Calculated properties

1. low-density amorphous InGaZnO$_4$ (4.75 g/cm³), O atom (of a hydroxyl; neighbours Zn at 2.03 Å (which has 4 O), Zn at 2.09 Å (4 O), In at 2.15 Å (5 O); H at 0.980 Å; 0.98 Å from the defect) at interstitial H (charge +1; as a hydroxyl; nearest metals Zn at 2.4 Å, In at 2.5 Å, Zn at 2.8 Å, Zn at 2.9 Å and Ga at 3.2 Å), smeared by 1 eV, energy axis anchored to the peak position measured for ZnO: r2SCAN with a full core hole (remark: such values missed their lab check; a learned potential made the glass; includes a lasting rearrangement of the glass) leading-edge position of the O K-edge XAS at σ$_{abs}$ = 0.25 Mb 533.59 eV, O K-edge XAS centroid (528–548 eV) 539.60 eV, photon energy of the 1st of 2 absorption maxima at the oxygen K edge 535.9 eV, absorption peak position E$_{peak}$ at the O K edge (peak 2 of 2) 538.5 eV